1. short-circuited RhAl(001)/wz-Ga₀.₆₇Sc₀.₃₃N(0001)/RhAl(001) heterostructure with each electrode terminated by its Al plane, 8 cation planes thick, ordered alloy with zigzag chains of the rarer cation, CsCl-type RhAl strained to fit the film, abrupt single-domain model, at the interface that the polarization points away from: r2SCAN+rVV10 (remark: not checked against measurements) interfacial Sc–Al contact density (Sc in the film, Al in the electrode) 9.4 per nm², minimum distance between Sc in the film and Al in the electrode 2.90 Å, average contact length d_avg from scandium in the film to aluminum in the electrode 3.12 Å